DFT results

When trigonal Ni₂AgSn₂ (space group #156) is calculated with RPBE, the theoretical E_gap is 0.0 eV.
We ran GGA-PBE on hexagonal BaPt₅ (space group #191) (+1.5% isotropic strain within the (0001) plane) and found that its theoretical E_gap is 0.0 eV.